Calculated properties

compound	symmetry	method	g(EF) [per eV per atom]
LaZrCo₁₀	No. 47	r2SCAN	0.71
TaWS₄	No. 38	r²SCAN+rVV10	0.33
Tl₂Ag₂F₇	No. 65	r2SCAN	0.11
ZrTi₄Co₅	No. 123	r2SCAN	0.55
B20 PdGa	-	r2SCAN	0.26
Sr₂Pt₄AuSn₃	No. 115	r2SCAN	0.45
ZrBeSi	No. 194	r2SCAN	0.14
Hf₄Ni₂Al₅	No. 10	r2SCAN	0.40